Crystal; Symmetry; Case; Method; Remark; Result
am-SiO2 with 4.1 F per nm² of surface; -; ligand transfer F* + AlH(CH3)2 → H* + AlF(CH3)2, which hands H to a top Si atom (originally bonded to 3 O and 1 F), surface area of 1.45 nm² per cell; ωB97M-V//r²SCAN+rVV10 with a CCSD(T) cluster correction; "r2SCAN+rVV10 missed its lab check on barriers; a higher saddle may lie on the way; one patch of a glass that a learned potential made; the surface is metastable, as it has a lower form"; "reaction barrier with respect to the adsorbed reactant 0.53 eV; TS energy relative to separated reactants -0.16 eV; barrier for the reverse step, starting from the adsorbed products 0.56 eV; max_(i<j) (Ej − Ei) along the reaction path, including desorption 0.53 eV"
decomposition of SiH3N(CH3)2* to N(CH3)2* + SiH3* on Si-covered Ru/Si-terminated RuSi(110) (CsCl structure type) at 14.4 Si/nm²; -; in-plane cell area 0.97 nm²; r²SCAN+rVV10//rev-vdW-DF2; "not checked against measurements; the surface itself rearranges"; surface reaction energy ΔE, each adsorbate in its own cell -0.25 eV
aqueous cleavage of the Si-C bond of SiF3-C2H5 (a cluster model of a low-k film, as made or after a plasma) by water; -; associative pathway in pure water, 3 extra explicit H2O; r²SCAN-D4/SMD//B3LYP-D4; "this method missed its lab check; the change with temperature is unreliable"; "log10 of the reaction rate per bond in 1/s from the Eyring equation for pure water at 80 °C -7.6; log10 of the reaction rate per bond in 1/s from the Eyring equation for pure water at 160 °C -5.3"
fluorine incorporated in place of oxygen in an amorphous oxide of In, Ga and Zn in the atomic ratio 1:4:1; -; fourfold oxygen site, bonds before substitution 1.82, 2.03 and 2.18 Å to Ga and 2.34 Å to In, εF at the CBM, ½F2 and ½O2 as references; HSE06 hybrid DFT; "a learned potential made the glass; not checked against measurements; one site in one model"; "charged-state formation energy (q = +1) -0.14 eV; charged-state formation energy (q = -1) 0.29 eV"
interstitial H near the interface of nitrided SiO2 on Si0.75Ge0.25(110) strained to Si; -; 0.5 Å into the amorphous SiO2 from interface 1, bonded to 1 N at charge +1, bonded to 1 Si at charge -1; TASK; "one site in one model; the H stays a proton, with its electrons on the stack's own atoms; the same calculation in HSE06 missed its lab check"; effective correlation energy U_eff at charge state 0 -0.87 eV
CC(O)CO* → CCO* + CO* on Ir(100); -; -; r²SCAN+rVV10//rev-vdW-DF2; not checked against measurements; surface reaction energy ΔE, each adsorbate in its own cell -1.73 eV
MoP (molybdenum phosphide); P-6m2, hexagonal; iron diffusion via vacancies, substituting for Mo, as a complex with a vacant Mo site; r2SCAN meta-GGA; not checked against measurements; impurity–vacancy binding energy (positive if attractive) 0.07 eV
amorphous indium-gallium oxide (1:5 In:Ga); -; "O atom (bonded to 3 Ga; 3.25 Å from the defect) at an O vacancy holding one H (charge +1; as H on metal; the missing O was bonded to 3 Ga; nearest metals Ga at 1.7 Å, Ga at 2.1 Å, Ga at 2.2 Å, Ga at 3.4 Å and Ga at 3.6 Å)"; HSE06 on r²SCAN geometries; "such values missed their lab check; a learned potential made the glass; the structure isn't a minimum in HSE06"; ¹⁷O quadrupolar coupling constant C_Q -3.85 MHz
the reaction CH3CH2CH2* → CH3CHCH2* + H* on Mo/Si-terminated tetragonal MoSi2(110); -; -; r²SCAN+rVV10//rev-vdW-DF2; not checked against measurements; surface reaction energy ΔE, each adsorbate in its own cell -0.10 eV
CdMg3Te4; P-43m, cubic; substitutional lanthanum on the magnesium site, ordered alloy; HSE06 hybrid DFT; this charge state isn't settled; "nearest-neighbour distance dNN of La (neighbour: Te), charge +1 3.08 Å; off-centre displacement of the La atom at charge +1 0.03 Å; nearest-neighbour distance dNN of La (neighbour: Te), charge -1 3.09 Å; off-centre displacement of the La atom at charge -1 0.26 Å"
amorphous HfO2 film on amorphous SiO2; -; "added F atom (bonded to 2 Hf at 2.12 to 2.18 Å with an angle of 109°; 1.0 Å into the amorphous HfO2 from the interface) at an O vacancy with added 2 F (charge 0; 0.5 Å into the amorphous HfO2 from the interface) in a stack"; PBEsol ΔSCF on HSE06 geometries; "atoms' shifts narrowly missed their lab check; one small model of the interface; includes a wider rearrangement of the stack"; F 1s BE vs. amorphous HfO2 VBM (calibrated to one measured line) 682.87 eV
gas-phase oxidative addition Mo(EtCp)2 + Si2H6 → Mo(EtCp)2(SiH3)2; -; -; PW6B95-D3(BJ)//ωB97X-D3(BJ); the same calculation in ωB97M-V missed its lab check on activation energies; 298 K activation enthalpy for the triplet channel measured from the separated-reactant asymptote 20.9 kJ mol⁻¹
the reaction Al(CH3CH(CH2)CH3)* → Al* + CH3CH(CH2)CH3* on Al-terminated NiAl(100); -; -; optB88-vdW//rev-vdW-DF2; "the same calculation in rev-vdW-DF2 missed its lab check; the barrier may be too low, as DFT didn't follow the whole path"; barrier height from the adsorbed reactant to the transition state 0.74 eV
amorphous In-Ga-Zn oxide (In:Ga:Zn = 2:3:1); -; O atom (neighbours Ga at 1.88 Å (which has 4 O), Ga at 1.88 Å (4 O), Ga at 1.89 Å (5 O)), defect-free, quenched sample 3, 1 eV broadening, energy scale calibrated to ZnO's measured peak; r²SCAN with half a core hole; "not checked against measurements; a learned potential made the glass"; "O K-edge σ_abs at peak 1 of 2 1.20 Mb; O K-edge absorption cross section at the 2nd of 2 peaks 1.24 Mb"
2×1-reconstructed Si(001) with all other surface sites terminated by H; -; "reaction Ga(CH3)2* + H* → GaCH3* + CH4(g) (elimination from an adsorbed fragment; the group's CH3 leaves with the other site's H) at neighbouring atoms of two dimers in one row (Ge-Ga(CH3)2 and Ge-H), in-plane supercell area of 2.36 nm²"; rev-vdW-DF2//r²SCAN+rVV10; not checked against measurements; "E(separated products) − E(initial state) 0.02 eV; ΔEr to the adsorbed state, before desorption -0.09 eV; energy required to desorb the gaseous product 0.12 eV"
HfZrO4; Pc; C on O's site next to Y on Zr's site, polar orthorhombic phase, Hf and Zr in alternate (001) planes, charge +2, spin 1/2, on the O site with 2 Hf and 2 Zr at a mean 2.19 Å, about C1 symmetry, nucleus: Y with 7 O at 2.11 to 2.82 Å, part of the defect, 3.3 Å from the atom with the most spin; PBEsol on HSE06 geometries; the isotropic part lacks core polarization; "⁸⁹Y isotropic hyperfine coupling constant 0.35 MHz; A_dip(⁸⁹Y) (A∥ = A_iso + 2A_dip) -0.07 MHz"
β-gallium oxide; C2/m, monoclinic; substitutional sulfur on the oxygen site, charge +1, spin 1/2, on the O site with 3 Ga at a mean 1.91 Å, about C1 symmetry, nucleus: S with 3 Ga at 2.22 to 2.46 Å and 1 O at 2.54 Å, part of the defect and with the most spin; HSE06 hybrid DFT; "this charge is never the stable one; the isotropic part lacks core polarization"; "smallest-magnitude principal value of the ³³S hyperfine tensor 7.98 MHz; sulfur-33 hyperfine interaction principal value of second-largest magnitude 9.38 MHz; ³³S principal hyperfine coupling constant of largest magnitude 185 MHz"
amorphous HfO2 bearing 6.7 OH groups per square nanometer; -; Si atom (bonded to F and 3 C) of intact adsorbed SiMe3F, surface coverage 0.84 nm⁻²; r²SCAN on r²SCAN+rVV10 geometries; one small patch, and a learned potential made the glass; "net Bader charge of the silicon atom in the ground state 2.91 e; Si Bader charge (core-hole state, incl. hole charge) 2.11 e; Bader electrons gained by the adsorbate upon core-hole creation (overestimates the charge transfer) 0.08"
gas-phase ligand exchange Ir(EtCp)(cod) + AlH3 → IrH(cod) + AlH2(EtCp); -; cod: 1,5-cyclooctadiene; r²SCAN-D4 on a saddle from the learned potential OrbMol-v2; "not checked against measurements; DFT didn't confirm this saddle"; Eel(TS) − Eel(separated reactants) for singlet step 2 of 2 -89.6 kJ mol⁻¹
diamond (carbon); -; beryllium–beryllium defect pair (Be_C–Be_C), charge 0, spin 1, about C3v symmetry, nucleus: C with 3 C at 1.51 to 1.52 Å and 1 Be at 1.77 Å, with the most spin, mean of 3 alike; DD-PBE0 on HSE06 geometries; -; "¹³C Fermi contact term a 39.8 MHz; dipolar ¹³C hyperfine coupling constant T (A∥ = a_iso + 2T) 16.7 MHz; Voronoi spin population of the atom 0.277 electrons"
TiO2(101) (anatase), bare; -; reaction AlCl3 → AlCl2* + Cl* (dissociative adsorption), in-plane supercell area of 1.16 nm²; transition-state theory on rev-vdW-DF2//r²SCAN+rVV10; r2SCAN+rVV10 missed its lab check on barriers; "log10(kf/s⁻¹) at 100 °C starting from the adsorbed pre-reaction complex -0.1; log10(kf/s⁻¹) at 200 °C starting from the adsorbed pre-reaction complex 2.6; log10(kf/s⁻¹) at 300 °C starting from the adsorbed pre-reaction complex 4.3; log10(kf/s⁻¹) at 400 °C starting from the adsorbed pre-reaction complex 5.5"
three-N-backbonded Ga dangling bond plus OH near the interface between Si3N4 and the polar faces of GaN; -; 0.6 Å inside GaN from interface 1, Si3N4/GaN on the (0001) Ga face; HISS; "one site in one model; the site was built around H, so may be tight; a lower structure may be missing; the passivant also bonds to other atoms; its depth differs with its charge; not checked against measurements"; "ΔE_pass vs. O2 and H2 molecules, Fermi level at the GaN midgap (exothermic < 0) -4.19 eV; passivation energy E_pass (H2O in, 1/2 H2 out, negative = exothermic) at midgap Fermi level of GaN -1.43 eV"
a-InGaZnO4 with interstitial Cl; -; at a site where it rests at charge -1 as a chloride ion, with Cl bonded to Ga at 2.47 Å, In at 2.67 Å, Zn at 2.76 Å, In at 2.97 Å, Fermi level at the conduction band minimum, against ½Cl2; r2SCAN meta-GGA; "a learned potential made the glass; not checked against measurements; one site in one model"; charged-state formation energy (q = -1) -0.96 eV
bare Mo(110); -; band of the symmetric C-H stretch of CH2 bonded to C and Zn (one mode per cell) at the reacting site after the step ZnEt2 → ZnEt* + Et*, 1.1 nm² cell; DFT (PBEsol); "not checked against measurements; the product may have lower forms"; surface-normal component of the infrared intensity per cell 3.0 km/mol